{"formula": "Y3GaS6", "sg": "Cmc21, no. 36", "xc": "r²SCAN", "largest coupling of a longitudinal thickness vibration [%]": 0.1, "largest longitudinal piezoelectric strain coefficient [pC/N]": 1.4, "largest longitudinal piezoelectric stress coefficient [C/m²]": 0.10, "largest transverse coefficient e31,f of a clamped film [C/m²]": 0.23, "largest longitudinal piezoelectric voltage coefficient [mV m/N]": 12.6, "largest harvesting figure e31,f²/ε [GPa]": 0.5}
{"formula": "La3AlO6", "sg": "Cmc21", "xc": "r²SCAN", "largest coupling of a longitudinal thickness vibration [%]": 0.1, "largest longitudinal piezoelectric strain coefficient [pC/N]": 1.5, "largest longitudinal piezoelectric stress coefficient [C/m²]": 0.20, "largest transverse coefficient e31,f of a clamped film [C/m²]": 0.47, "largest longitudinal piezoelectric voltage coefficient [mV m/N]": 9.6, "largest harvesting figure e31,f²/ε [GPa]": 1.6}
{"formula": "K2AgNbO4", "sg": "Amm2", "xc": "r²SCAN", "largest coupling of a longitudinal thickness vibration [%]": 46.4, "largest longitudinal piezoelectric strain coefficient [pC/N]": 135.2, "largest longitudinal piezoelectric stress coefficient [C/m²]": 4.93, "largest transverse coefficient e31,f of a clamped film [C/m²]": 6.68, "largest longitudinal piezoelectric voltage coefficient [mV m/N]": 127.5, "largest harvesting figure e31,f²/ε [GPa]": 51.9}
{"formula": "potassium iodate", "sg": "Pna21, no. 33", "xc": "r²SCAN", "largest coupling of a longitudinal thickness vibration [%]": 19.6, "largest longitudinal piezoelectric strain coefficient [pC/N]": 22.4, "largest longitudinal piezoelectric stress coefficient [C/m²]": 0.87, "largest transverse coefficient e31,f of a clamped film [C/m²]": 0.47, "largest longitudinal piezoelectric voltage coefficient [mV m/N]": 231.6, "largest harvesting figure e31,f²/ε [GPa]": 2.5}
{"formula": "sodium thioarsenite", "sg": "P213, no. 198", "xc": "r²SCAN", "largest coupling of a longitudinal thickness vibration [%]": 0.3, "largest longitudinal piezoelectric strain coefficient [pC/N]": 3.6, "largest longitudinal piezoelectric stress coefficient [C/m²]": 0.11, "largest transverse coefficient e31,f of a clamped film [C/m²]": 0.10, "largest longitudinal piezoelectric voltage coefficient [mV m/N]": 40.9, "largest harvesting figure e31,f²/ε [GPa]": 0.1}
{"formula": "Ba3Ga2Ge4O14", "sg": "P321", "xc": "r²SCAN", "largest coupling of a longitudinal thickness vibration [%]": 0.9, "largest longitudinal piezoelectric strain coefficient [pC/N]": 4.1, "largest longitudinal piezoelectric stress coefficient [C/m²]": 0.38, "largest transverse coefficient e31,f of a clamped film [C/m²]": 0.55, "largest longitudinal piezoelectric voltage coefficient [mV m/N]": 43.4, "largest harvesting figure e31,f²/ε [GPa]": 3.3}
{"formula": "N-phase sodium niobium oxide", "xc": "r²SCAN", "largest coupling of a longitudinal thickness vibration [%]": 36.9, "largest longitudinal piezoelectric strain coefficient [pC/N]": 86.5, "largest longitudinal piezoelectric stress coefficient [C/m²]": 5.73, "largest transverse coefficient e31,f of a clamped film [C/m²]": 7.41, "largest longitudinal piezoelectric voltage coefficient [mV m/N]": 93.3, "largest harvesting figure e31,f²/ε [GPa]": 61.6}
{"formula": "Rb3Ta3O6(BO3)2", "sg": "P-62m", "xc": "r²SCAN", "largest coupling of a longitudinal thickness vibration [%]": 0.3, "largest longitudinal piezoelectric strain coefficient [pC/N]": 2.0, "largest longitudinal piezoelectric stress coefficient [C/m²]": 0.43, "largest transverse coefficient e31,f of a clamped film [C/m²]": 0.59, "largest longitudinal piezoelectric voltage coefficient [mV m/N]": 11.7, "largest harvesting figure e31,f²/ε [GPa]": 2.0}
{"formula": "Li2CdSiS4", "sg": "Pmn21", "xc": "r²SCAN", "largest coupling of a longitudinal thickness vibration [%]": 2.2, "largest longitudinal piezoelectric strain coefficient [pC/N]": 6.8, "largest longitudinal piezoelectric stress coefficient [C/m²]": 0.35, "largest transverse coefficient e31,f of a clamped film [C/m²]": 0.34, "largest longitudinal piezoelectric voltage coefficient [mV m/N]": 96.0, "largest harvesting figure e31,f²/ε [GPa]": 1.7}
{"formula": "Sm3BiO7", "sg": "Amm2", "xc": "r²SCAN", "largest coupling of a longitudinal thickness vibration [%]": 39.2, "largest longitudinal piezoelectric strain coefficient [pC/N]": 69.9, "largest longitudinal piezoelectric stress coefficient [C/m²]": 5.22, "largest transverse coefficient e31,f of a clamped film [C/m²]": 5.03, "largest longitudinal piezoelectric voltage coefficient [mV m/N]": 88.5, "largest harvesting figure e31,f²/ε [GPa]": 38.7}
{"formula": "cesium bromate", "sg": "R3m, no. 160", "xc": "r²SCAN", "largest coupling of a longitudinal thickness vibration [%]": 7.2, "largest longitudinal piezoelectric strain coefficient [pC/N]": 14.0, "largest longitudinal piezoelectric stress coefficient [C/m²]": 0.33, "largest longitudinal piezoelectric voltage coefficient [mV m/N]": 264.8, "hydrostatic piezoelectric coefficient [pC/N]": 10.8, "largest piezoelectric shear coefficient [pC/N]": 25.5}
{"formula": "K6CdTe4", "sg": "P63mc, no. 186", "xc": "r2SCAN+rVV10", "largest coupling of a longitudinal thickness vibration [%]": 18.7, "largest longitudinal piezoelectric stress coefficient [C/m²]": 0.46, "largest transverse coefficient e31,f of a clamped film [C/m²]": 0.57, "largest harvesting figure e31,f²/ε [GPa]": 3.9, "largest coupling of a shear thickness vibration [%]": 23.5}